DFT results

(010) monoclinic ordered Ga0.5Al0.5As0.5Sb0.5 surface in Cm, No. 8, 13.3 Å film / r²SCAN+D3(BJ) / surface energy: 0.6 J/m²
(110) tetragonal Ta5W4Al surface in P4/mmm, No. 123, 4.6 Å film / EAM (force field) / surface energy: 2.0 J/m²
(10-10) hexagonal Mg3La3Au2In surface in P-62m, No. 189, 13.1 Å film / HSE06 hybrid DFT (remark: doubtful: it includes the strain energy of another functional's geometry) / surface energy: 1.0 J/m²
(11-20) cubic SnTe surface, 17.8 Å film / DFT-LDA (remark: doubtful: it includes the strain energy of another functional's geometry) / surface energy: 0.4 J/m²
(100) orthorhombic SrMg4Ga2 surface in Cmmm, No. 65, 6.8 Å film / optB88-vdW (remark: doubtful: it includes the strain energy of another functional's geometry) / surface energy: 0.9 J/m²
Cs2GeCl5Br in I4mm, (100) surface, 3.7 Å film / DFT-LDA (remark: doubtful: it includes the strain energy of another functional's geometry) / surface energy: 0.2 J/m²
Ag5Al in P-62m, (10-10) surface, 12.8 Å film / HSEsol (remark: doubtful: it includes the strain energy of another functional's geometry) / surface energy: 1.1 J/m²
(100) tetragonal LaRu2Si2N surface in I4/mmm, No. 139, 8.1 Å film / GGA-PBEsol / surface energy: 2.1 J/m²